DFT results

r²SCAN gives the calcium scandium tantalum oxide Ca₂ScTaO₆ (space group P4/mmm, #123) an average electron effective mass of 0.62 m_0.